Crystal  System  Theory  Remark  Mean Z*_aa(Ba) [e]  Mean Born charge of barium in the b direction [e]  Mean Z*_cc(Ba) [e]  Mean Z*_aa(Sr) [e]  Mean Born charge of strontium in the b direction [e]  Mean Z*_cc(Sr) [e]
perovskite SrTiO3 with 1 Ba for Sr in 4 formula units  (001) film at -1% biaxial strain, space group P4mm, pseudocubic axes a ≤ b  PBEsol on r2SCAN+rVV10 geometries  not checked against measurements; for one orientation of the dopants  2.75  2.75  2.78  2.56  2.56  2.60